DFT results

HCO adsorbed on Ru(0001) precovered with 11.8 O per nm² (1.02 nm² cell) was studied in r2SCAN+rVV10//rev-vdW-DF2 (remark: the same calculation in rev-vdW-DF2 missed its lab check on clean surfaces; an adsorbed state may be short-lived), where its E_ads − E_ads(clean surface), positive if weaker equals 0.76 eV.
Within r2SCAN+rVV10//rev-vdW-DF2, Rh(CH2CHCH2)3 adsorbed on I-precovered Rh(111) with 3.8 I atoms per nm² (supercell area of 1.57 nm²) (remark: the same calculation in rev-vdW-DF2 missed its lab check on clean surfaces; it may split as it lands; the slab's lower magnetic state isn't used; it binds differently on the clean surface) is found to have an E_ads − E_ads(clean surface), positive if weaker of 0.77 eV.
adsorbed SiH4 on NiSi(111) (mixed Ni/Si termination, Cl precoverage 6.9 nm⁻²) (supercell area of 1.16 nm²) was studied in r2SCAN+rVV10//rev-vdW-DF2 (remark: the same calculation in rev-vdW-DF2 missed its lab check on clean surfaces; it binds differently on the clean surface), where its E_ads − E_ads(clean surface), positive if weaker equals -0.07 eV.
SiH3N(CH3)2 on Si-terminated tetragonal WSi2(112) with 8.0 preadsorbed Cl atoms per nm² (supercell area of 1.24 nm²) was studied in optB88-vdW//rev-vdW-DF2 (remark: the same calculation in rev-vdW-DF2 missed its lab check on clean surfaces; the surface itself rearranges; the layer has a lower arrangement that the search missed; may include a further rebuilding of the surface; it binds differently on the clean surface), where its E_ads − E_ads(clean surface), positive if weaker equals 0.78 eV.